Simulation summary

Within r2SCAN with spin-orbit coupling, CsIO3 [R3m] is found to have an α<sub>R</sub> (CBM, r2SCAN) of 0.59 eV Å and a valley splitting at the valence band maximum (r2SCAN) of 0.000 meV.

Within r2SCAN with spin-orbit coupling, orthorhombic Cu2 Rb1 S4 V1 [#40] is found to have an α<sub>R</sub> (CBM, r2SCAN) of 0.02 eV Å and a valley splitting at the valence band maximum (r2SCAN) of 0.000 meV.

Within r2SCAN with spin-orbit coupling, tetragonal Ag1 As1 Br6 Fr2 [#99] is found to have an α<sub>R</sub> (CBM, r2SCAN) of 0.04 eV Å and a valley splitting at the valence band maximum (r2SCAN) of 0.000 meV.

orthorhombic Ba1 Hf2 Sr1 Te6 [#31] was studied in r2SCAN with spin-orbit coupling, where its α<sub>R</sub> (CBM, r2SCAN) equals 0.44 eV Å, its uniaxial spin fraction at the CB edge (r2SCAN) equals 91 %, its overall weight of one spin axis in the CB-edge spin texture with the r2SCAN meta-GGA equals 88 % and its valley splitting at the valence band maximum (r2SCAN) equals 0.000 meV.